First-principles data

compound; functional; remark; rate constant k(25 °C) per path for hops along the step's lower edge [s⁻¹]; rate constant k(100 °C) per path for hops along the step's lower edge [s⁻¹]; rate constant k(250 °C) per path for hops along the step's lower edge [s⁻¹]; rate constant k(400 °C) per path for hops along the step's lower edge [s⁻¹]
a single Ag adatom at a B step (with a triangular microfacet) of Cu(111); transition-state theory on r2SCAN+rVV10; this method missed its lab check on barriers; 1.3e+07; 1.4e+08; 2e+09; 9.1e+09
isolated Ru adatom at the B-type step of Ru(0001), triangular microfacet, with every third step-edge site occupied by Cu; transition-state theory on PBEsol; "the same calculation in r2SCAN+rVV10 missed its lab check on barriers; functionals disagree on its spin; the added element's arrangement is assumed"; 0.00012; 0.21; 1000; 110000
one adsorbed ruthenium atom at a step with a triangular microfacet (B type) on the (111) surface of iridium; transition-state theory on RPBE with r2SCAN+rVV10's prefactor; "the same calculation in r2SCAN+rVV10 missed its lab check on barriers; functionals disagree on its spin"; 8.7; 1700; 680000; 1.9e+07
Mo adatom at a close-packed step on Mo(110) with Ag at alternate step-edge sites; transition-state theory on PBEsol with r2SCAN+rVV10's prefactor; "the same calculation in r2SCAN+rVV10 missed its lab check on barriers; the adatom is metastable, as it's lower once it enters or rearranges the surface; the added element's arrangement is assumed"; 0.0051; 4.3; 9600; 680000
isolated Rh adatom at an Ta-alloyed B-type step edge on Rh(111) (Ta in alternate edge sites); transition-state theory on PBEsol; "the same calculation in r2SCAN+rVV10 missed its lab check on barriers; the added element's arrangement is assumed"; 0.026; 16; 24000; 1.4e+06